Computed values

Formula, Space group, Case, Theory, Remark, Result
CaF6Sn(10-10), "P-31c, trigonal", against: Si, "band alignment (HSE06, as a correction to r²SCAN+rVV10)", about 0.8 eV less on a face of like energy, HSE06 hole injection barrier from silicon at the most stable surface 6.90 eV
I7KTb2(1 1 -1), "C2/m, monoclinic", against: Si, "band alignment (HSE06, as a correction to r²SCAN+rVV10)", about 0.8 eV less on a face of like energy; 4f levels left out, HSE06 hole injection barrier from silicon at the most stable surface 0.64 eV; HSE06 limiting injection barrier from Si 0.64 eV
Ac6O12W(21-31), "R-3, rhombohedral", against: Si, "band alignment (HSE06, as a correction to r²SCAN+rVV10)", about 0.3 eV less on a face of like energy, HSE06 hole injection barrier from silicon at the most stable surface 0.62 eV; HSE06 limiting injection barrier from Si 0.62 eV